Simulation summary

Sc4CNSe2 (space group P2/m)
functional: vdW-DF-cx
density of electronic states g(E) within roughly 0.4 eV on either side of the Fermi level: 0.290 states/eV per atom

Nb3Ta2C2N3 (space group P3m1), substitutional P on the C site (P_C) (next to 6 Ta), 1 out of 8
functional: mBEEF
density of electronic states g(E) within roughly 0.4 eV on either side of the Fermi level: 0.424 states/eV per atom